crystal	symmetry	case	theory	remark	result
Ta$_{2}$N	P-3m1	free-standing 0.44 nm diameter [10-10] nanowire, 6 atoms per unit cell, composition Ta$_{4}$N$_{2}$	DFT (r2SCAN)	not checked against measurements; magnetic here, unlike the bulk, perhaps spuriously	formation energy per atom relative to the parent bulk crystal at 0 K 2.367 eV atom⁻¹; surface excess energy based on nominal area at 0 K 3.11 J m⁻²
Re	P6$_{3}$/mmc	free-standing 1 nm diameter [0001] nanowire, 24 atoms per period	DFT (r2SCAN)	not checked against measurements	formation energy per atom relative to the parent bulk crystal at 0 K 1.227 eV atom⁻¹; surface excess energy based on nominal area at 0 K 3.36 J m⁻²
Al$_{3}$Pt$_{2}$	P-3m1	free-standing 0.97 nm diameter [0001] nanowire, 24 atoms per unit cell, composition Al$_{14}$Pt$_{10}$	DFT (r2SCAN)	not checked against measurements	formation energy per atom relative to the bulk compound at 0 K (chemical potential of excess atoms taken from platinum metal) 0.656 eV atom⁻¹; excess energy normalised by nominal surface area (T = 0 K, extra atoms referred to platinum metal) 1.60 J m⁻²
Ru$_{2}$Si	Pnma	free-standing 0.7 nm thick (100) film, 16-atomic-layer slab, Ru-terminated on both sides, unrelaxed spacing of 0.18 Å to the subsurface Si layer	RPBE on rescaled r2SCAN geometries	not checked against measurements	energy ΔE above the bulk crystal at T = 0 K with diamond-phase Si as the reservoir for atoms in excess of stoichiometry 0.398 eV atom⁻¹; E$_{excess}$/A$_{nominal}$ at 0 K (surplus atoms vs. diamond Si) 1.69 J m⁻²
NbSi$_{2}$	P6$_{2}$22	free-standing 0.78 nm thick (10-11) film, 20 atomic layers, symmetric Si termination, as-cut d$_{12}$ = 0.67 Å to the subsurface Si layer	RPBE on rescaled r2SCAN geometries	not checked against measurements; partly reconstructed from the ideal cut	energy ΔE above the bulk crystal at T = 0 K with diamond-phase Si as the reservoir for atoms in excess of stoichiometry 0.430 eV atom⁻¹; E$_{excess}$/A$_{nominal}$ at 0 K (surplus atoms vs. diamond Si) 1.81 J m⁻²
Co	P6$_{3}$/mmc	free-standing 2.98 nm thick (10-10) film, 28 atomic layers, Co termination top and bottom, bulk-truncated d$_{12}$ = 0.71 Å	DFT (PBEsol)	not checked against measurements	formation energy per atom relative to the parent bulk crystal at 0 K 0.116 eV atom⁻¹; surface excess energy based on nominal area at 0 K 2.69 J m⁻²
AlOs	Pm-3m	free-standing 0.42 nm thick (110) film, 2-layer slab	RPBE on rescaled r2SCAN geometries	not checked against measurements	formation energy per atom relative to the parent bulk crystal at 0 K 0.927 eV atom⁻¹; surface excess energy based on nominal area at 0 K 2.28 J m⁻²
ScAl	Pm-3m	free-standing 1.07 nm thick (111) film, 11 atomic layers, both faces Al-terminated	RPBE on rescaled r2SCAN geometries	not checked against measurements	formation energy per atom relative to the bulk compound at 0 K (chemical potential of excess atoms taken from aluminum metal) 0.306 eV atom⁻¹; excess energy normalised by nominal surface area (T = 0 K, extra atoms referred to aluminum metal) 1.34 J m⁻²